First-principles data

AuAl (space group No. 11), 0.2 at.% excess Al, monoclinic angle β = 92° by RPBE + transition-state theory with r2SCAN vibrations (remark: the same calculation in r2SCAN missed its lab check on diffusion in compounds; a lower path may exist) => Arrhenius activation energy at 300 °C of the net-transport (not tracer) diffusivity of Au (across (001)) 1.37 eV, log10 of the net-transport (not tracer) diffusivity of Au in cm²/s at 100 °C (across (001)) -20.9, log10 of the net-transport (not tracer) diffusivity of Au in cm²/s at 300 °C (across (001)) -14.5, log10 of the net-transport (not tracer) diffusivity of Au in cm²/s at 400 °C (across (001)) -12.7